First-principles data

Crystal, System, Functional, Remark, "ΔEB(Ga 1s, initial state) with respect to the pristine-film Ga average [eV]", "Ga 1s binding energy shift in the initial-state approximation, relative to the same atom without the defect [eV]"
amorphous In-Ga-Zn oxide (In:Ga:Zn = 1:2:1), "Ga atom (bonded to 4 O; 3.21 Å from the defect) at an O vacancy holding one H (charge -1; as H on metal; the missing O was bonded to 1 In, 1 Ga and 1 Zn; nearest metals Ga at 1.6 Å, Zn at 1.7 Å, In at 2.5 Å, Zn at 3.2 Å and Ga at 3.2 Å)", r2SCAN, "not checked against measurements; a learned potential made the glass; metals trap two of the electrons, and in HSE06 such forms are almost never as stable as charge +1; without the cell's charged background, about 0.2 eV higher per unit of positive charge; with the core hole its sign may differ", 0.22, -0.20
a-InGaZnO4 obtained at a quenching rate of 3 K ps⁻¹, "Ga atom (bonded to 4 O; 3.31 Å from the defect) at an O vacancy (charge +2; the missing O was bonded to 2 In and 1 Ga; nearest metals In at 2.0 Å, Ga at 2.1 Å, Ga at 2.5 Å, In at 2.7 Å and Ga at 3.3 Å)", r2SCAN, "not checked against measurements; a learned potential made the glass; without the cell's charged background, about 0.2 eV higher per unit of positive charge; with the core hole its sign may differ", 0.01, -0.21
amorphous oxide of Ga and Zn in the atomic ratio 2:1, "Ga atom (bonded to 4 O; 2.37 Å from the defect) at an O vacancy holding two H (charge +2; as one H on metal and a hydroxyl; the missing O was bonded to 2 Ga and 2 Zn; nearest metals Ga at 1.9 Å, Zn at 1.9 Å, Ga at 2.4 Å, Zn at 2.5 Å and Zn at 3.3 Å)", r2SCAN, "not checked against measurements; a learned potential made the glass; without the cell's charged background, about 0.2 eV higher per unit of positive charge; with the core hole its sign may differ", 0.12, 0.12
amorphous oxide of In and Ga in the atomic ratio 1:5, "Ga atom (bonded to 4 O; 3.37 Å from the defect) at interstitial H (charge +1; as a hydroxyl; nearest metals Ga at 2.4 Å, Ga at 2.5 Å, Ga at 2.6 Å, Ga at 3.0 Å and Ga at 3.4 Å)", r2SCAN, "not checked against measurements; a learned potential made the glass; without the cell's charged background, about 0.2 eV higher per unit of positive charge; with the core hole its sign may differ", -0.01, -0.01
non-crystalline In–Ga–Zn oxide with [In]:[Ga]:[Zn] = 1:4:1, "Ga atom (neighbours O at 1.81, 1.83 and 1.91 Å; H at 1.58 Å; nearest metal Ga at 3.02 Å; 1.58 Å from the defect) at an O vacancy holding one H (charge -1; as H on metal; the missing O was bonded to 1 In, 2 Ga and 1 Zn; nearest metals Ga at 1.7 Å, Zn at 2.1 Å, In at 2.3 Å, Ga at 2.6 Å and Ga at 3.4 Å)", r2SCAN, "not checked against measurements; a learned potential made the glass; metals trap two of the electrons, and in HSE06 such forms are almost never as stable as charge +1; includes a lasting rearrangement of the glass; without the cell's charged background, about 0.2 eV higher per unit of positive charge; with the core hole its sign may differ", 0.26, 0.27
amorphous Ga-Zn oxide (Ga:Zn = 5:1), "Ga atom (bonded to 5 O; 3.96 Å from the defect) at interstitial H (charge +1; as a hydroxyl; nearest metals Ga at 2.4 Å, Ga at 2.5 Å, Ga at 2.7 Å, Ga at 3.1 Å and Ga at 3.4 Å)", r2SCAN, "not checked against measurements; a learned potential made the glass; includes a lasting rearrangement of the glass; without the cell's charged background, about 0.2 eV higher per unit of positive charge; with the core hole its sign may differ", 0.05, -0.13
amorphous oxide of Ga and Zn in the atomic ratio 1:2, "Ga atom (bonded to 6 O; 3.75 Å from the defect) at an O vacancy holding two H (charge +2; as one H on metal and a hydroxyl; the missing O was bonded to 2 Ga and 1 Zn; nearest metals Ga at 1.9 Å, Ga at 1.9 Å, Ga at 2.9 Å, Zn at 3.0 Å and Zn at 3.3 Å)", r2SCAN, "not checked against measurements; a learned potential made the glass; without the cell's charged background, about 0.2 eV higher per unit of positive charge; with the core hole its sign may differ", -0.10, -0.06
non-crystalline In–Ga–Zn oxide with [In]:[Ga]:[Zn] = 10:1:1, "Ga atom (bonded to 4 O; 3.40 Å from the defect) at an O vacancy with one H 2.5 Å away (charge -1; as H on metal; the missing O was bonded to 3 In and 1 Ga; the metals nearest to the vacant site are Ga at 1.6 Å, In at 2.1 Å, In at 2.2 Å, In at 2.4 Å and In at 3.6 Å)", r2SCAN, "not checked against measurements; a learned potential made the glass; the structure isn't a minimum in HSE06; metals trap two of the electrons, and in HSE06 such forms are almost never as stable as charge +1; without the cell's charged background, about 0.2 eV higher per unit of positive charge; with the core hole its sign may differ", 0.12, -0.26
Ga2O3 (amorphous), "Ga atom (bonded to 4 O; 3.71 Å from the defect) at an O vacancy with one H 3.0 Å away (charge -1; as H on metal; the missing O was bonded to 3 Ga; the metals nearest to the vacant site are Ga at 1.5 Å, Ga at 1.8 Å, Ga at 2.3 Å, Ga at 3.2 Å and Ga at 3.5 Å)", r2SCAN, "not checked against measurements; a learned potential made the glass; metals trap two of the electrons; without the cell's charged background, about 0.2 eV higher per unit of positive charge; with the core hole its sign may differ", 0.21, -0.17
amorphous oxide of In and Ga in the atomic ratio 2:1, "Ga atom (bonded to 5 O; 3.27 Å from the defect) at interstitial H (charge +1; as a hydroxyl; nearest metals In at 2.6 Å, In at 2.8 Å, In at 2.8 Å, Ga at 3.3 Å and In at 3.6 Å)", r2SCAN, "not checked against measurements; a learned potential made the glass; without the cell's charged background, about 0.2 eV higher per unit of positive charge; with the core hole its sign may differ", -0.39, -0.10
non-crystalline In–Ga–Zn oxide with [In]:[Ga]:[Zn] = 2:1:1, "Ga atom (bonded to 5 O; 3.35 Å from the defect) at an O vacancy with one H 2.6 Å away (charge -1; as H on metal; the missing O was bonded to 3 In; the metals nearest to the vacant site are In at 1.7 Å, In at 1.8 Å, In at 2.3 Å, In at 3.1 Å and Ga at 3.4 Å)", r2SCAN, "not checked against measurements; a learned potential made the glass; it may ionize in a larger cell; metals trap two of the electrons, and in HSE06 such forms are almost never as stable as charge +1; without the cell's charged background, about 0.2 eV higher per unit of positive charge; with the core hole its sign may differ", 0.06, -0.14
non-crystalline In–Ga–Zn oxide with [In]:[Ga]:[Zn] = 2:3:1, "Ga atom (neighbours O at 1.86, 1.89, 2.01 and 2.17 Å; H at 1.62 Å; nearest metal In at 3.28 Å; 1.62 Å from the defect) at an O vacancy holding one H (charge -1; as H on metal; the missing O was bonded to 2 In and 2 Ga; nearest metals Ga at 1.8 Å, In at 2.4 Å, Ga at 2.5 Å, In at 3.1 Å and In at 3.3 Å)", r2SCAN, "not checked against measurements; a learned potential made the glass; it may ionize in a larger cell; metals trap two of the electrons, and in HSE06 such forms are almost never as stable as charge +1; without the cell's charged background, about 0.2 eV higher per unit of positive charge; with the core hole its sign may differ", 0.33, 0.07
non-crystalline In–Ga–Zn oxide with [In]:[Ga]:[Zn] = 3:2:1, "Ga atom (bonded to 4 O; 3.16 Å from the defect) at interstitial H (charge +1; as a hydroxyl; nearest metals Zn at 2.4 Å, In at 2.6 Å, Zn at 2.8 Å, Ga at 3.2 Å and Ga at 3.4 Å)", r2SCAN, "not checked against measurements; a learned potential made the glass; without the cell's charged background, about 0.2 eV higher per unit of positive charge; with the core hole its sign may differ", -0.20, -0.23
amorphous oxide of In and Ga in the atomic ratio 1:1, "Ga atom (bonded to 5 O; 3.42 Å from the defect) at an O vacancy holding two H (charge 0; as two H on metals; the missing O was bonded to 2 In and 2 Ga; nearest metals Ga at 2.2 Å, Ga at 2.2 Å, In at 2.3 Å, In at 2.8 Å and In at 3.4 Å)", r2SCAN, not checked against measurements; a learned potential made the glass; with the core hole its sign may differ, -0.14, -0.03
non-crystalline In–Ga–Zn oxide with [In]:[Ga]:[Zn] = 1:3:2, "Ga atom (bonded to 4 O; 3.17 Å from the defect) at an O vacancy holding one H (charge -1; as H on metal; the missing O was bonded to 2 Ga and 1 Zn; nearest metals Ga at 1.5 Å, Ga at 1.7 Å, Zn at 2.3 Å, Ga at 3.2 Å and Ga at 3.3 Å)", r2SCAN, "not checked against measurements; a learned potential made the glass; metals trap two of the electrons, and in HSE06 such forms are almost never as stable as charge +1; without the cell's charged background, about 0.2 eV higher per unit of positive charge; with the core hole its sign may differ", -0.22, -0.16
amorphous oxide of In and Ga in the atomic ratio 1:2, "Ga atom (bonded to 4 O; 3.52 Å from the defect) at an O vacancy (charge 0; the missing O was bonded to 2 In and 1 Ga; nearest metals In at 1.6 Å, Ga at 1.8 Å, In at 2.7 Å, Ga at 3.0 Å and Ga at 3.3 Å)", r2SCAN, not checked against measurements; a learned potential made the glass; with the core hole its sign may differ, 0.18, -0.07
amorphous In-Ga-Zn oxide (In:Ga:Zn = 1:3:6), "Ga atom (neighbours O at 1.80, 1.81, 1.85 and 1.86 Å; nearest metal Zn at 2.97 Å; 2.17 Å from the defect) at interstitial H (charge +1; as a hydroxyl; nearest metals Ga at 2.2 Å, Zn at 2.3 Å, Zn at 2.3 Å, Zn at 2.7 Å and Zn at 2.8 Å)", r2SCAN, "not checked against measurements; a learned potential made the glass; includes a lasting rearrangement of the glass; without the cell's charged background, about 0.2 eV higher per unit of positive charge; with the core hole its sign may differ", 0.00, 0.60
non-crystalline In–Ga–Zn oxide with [In]:[Ga]:[Zn] = 2:1:2, "Ga atom (bonded to 4 O; 3.16 Å from the defect) at two interstitial H from a split H2 (charge 0; as one H on metal and a hydroxyl; the metals nearest to either H are Zn at 1.6 Å, In at 2.7 Å, In at 2.8 Å, Zn at 2.8 Å and In at 3.1 Å)", r2SCAN, not checked against measurements; a learned potential made the glass; with the core hole its sign may differ, 0.04, 0.05